DFT results

Formula	Space group	System	Theory	Remark	Result
tetragonal Ti3Nb	I4/mmm, No. 139	-	PBEsol	without LO-TO splitting	highest zone-center phonon frequency 253 cm-1
triclinic PdSe2Br6	P-1, No. 2	-	r2SCAN+D3(BJ)	-	volume 31 Å³/atom
W5Mo4	C2/m	-	HSE06	-	theoretical band gap 0.0 eV
TiRu3C	Pm-3m	on the lattice of ZrRu3C	optB86b-vdW	-	density of states within about 0.2 eV of the Fermi level 0.310 states/eV per atom
monoclinic Hf4S7Te	Pm, No. 6	-	rVV10	-	formation energy -1.6 eV/atom
rhombohedral CdGaInO4	R3m, No. 160	on the lattice of InGaZnO4	HSE06	-	theoretical smallest direct gap 2.694 eV
tetragonal SnPd2Au2Sb	I4mm, No. 107	-	SevenNet-l3i5 (machine-learned potential)	-	shear modulus (Hill average) 18.38 GPa; Young's modulus (Hill average) 51.83 GPa; elastic constant C11 113.6 GPa; elastic constant C12 75.28 GPa; elastic constant C13 87.88 GPa; elastic constant C33 151.0 GPa
Hf3TiC4	Pmmm	-	PET-OMat-S (machine-learned potential)	-	volume 12 Å³/atom
trigonal TiGe3C4	P3m1, No. 156	-	r2SCAN	without LO-TO splitting	highest zone-center phonon frequency 770 cm-1
Sc2C	P-3m1	-	r2SCAN	-	density of states within about 0.2 eV of the Fermi level 0.776 states/eV per atom; mean Fermi velocity 2.203 10⁵ m/s
tetragonal Pb2HfSiO8	I-4m2, No. 119	-	PBEsol	-	elastic constant C44 -3.87 GPa
tetragonal Mg2CaH6	P4/mmm, No. 123	+0.8% biaxial strain in the (110) plane	r2SCAN	-	energy relative to the unstrained cell 0.509 meV/atom; mean in-plane stress, positive in tension 0.858 GPa
tetragonal AlNi2Ti	P4/mmm, No. 123	-	mBEEF	-	formation energy -0.6 eV/atom
Mo2W3N5	P-6m2	-	LDA	doubtful: it includes the strain energy of another functional's geometry	formation energy -0.9 eV/atom
monoclinic In2Al2PAs3	C2/m, No. 12	+3.6% biaxial strain in the (001) plane	SOGGA	-	volume 20 Å³/atom
tetragonal CuNiRu	P4mm, No. 99	-	SevenNet-0 (machine-learned potential)	-	elastic constant C44 57.85 GPa; Poisson's ratio (Hill average) 0.404; longitudinal speed of sound in a polycrystal 5.059 km/s; transverse speed of sound in a polycrystal 2.033 km/s; elastic Debye temperature 296.4 K
orthorhombic In5P4Sb	Imm2, No. 44	-	r2SCAN	-	hole mass (harmonic mean over directions) 0.307 m_e
Ca2Ti2SnO8	C2/m	-	rigid-ion Morse (force field)	-	shear modulus (Hill average) 49.37 GPa; Young's modulus (Hill average) 130.9 GPa; Poisson's ratio (Hill average) 0.325; longitudinal speed of sound in a polycrystal 6.811 km/s; transverse speed of sound in a polycrystal 3.465 km/s; elastic Debye temperature 490.1 K
rhombohedral Al2Ga3As2Sb3	R3m, No. 160	-	optB88-vdW	-	volume 28 Å³/atom
rhombohedral In2Zn3O6	R3m, No. 160	+3% biaxial strain in the (0001) plane	PBEsol	-	energy relative to the unstrained cell 18.22 meV/atom; mean in-plane stress, positive in tension 7.180 GPa
rhombohedral Zn3NiMg2	R-3m, No. 166	-	HSE06	-	lowest optical phonon at the zone centre (negative if imaginary) 91.41 cm⁻¹
rhombohedral MgCaSe2	R-3m, No. 166	-	vdW-DF-C09	without LO-TO splitting	highest zone-center phonon frequency 297 cm-1
tetragonal Al6RhRu5	P4/mmm, No. 123	-	PBEsol	-	phonon-limited resistivity at 300 K 9 μΩ cm
monoclinic Zn2Be2TeSe3	Pm, No. 6	-1% biaxial strain in the (100) plane	HSE12	-	theoretical band gap 2.6 eV
orthorhombic TiZr2SiO8	C222, No. 21	-	TPSS	doubtful: it includes the strain energy of another functional's geometry	formation energy -3.1 eV/atom
hexagonal VMoS4	P-6m2, No. 187	-	rMS-RPBEl	-	net magnetic moment 0.2 μB/atom
tetragonal ZnCuZr4	P4/mmm, No. 123	on the lattice of Ti4CuZn	PBEsol	without LO-TO splitting	highest zone-center phonon frequency 282 cm-1
monoclinic RaS2	C2/c, No. 15	+1.6% biaxial strain in the (001) plane	HISS	-	volume 32 Å³/atom
Ti3NbAl2	P-3m1	-	LDA	-	volume 16 Å³/atom
orthorhombic InMg3Ni2Rh2	Fmmm, No. 69	-	PBEsol	-	formation energy -0.3 eV/atom
ZrNbGe2Sb2	P4mm	-2% biaxial strain in the (001) plane	HSE06	without LO-TO splitting	highest zone-center phonon frequency 255 cm-1
orthorhombic Ca3MgSr2Ba6	Imm2, No. 44	-0.75% uniaxial strain along [100]	PBEsol	without LO-TO splitting	highest zone-center phonon frequency 127 cm-1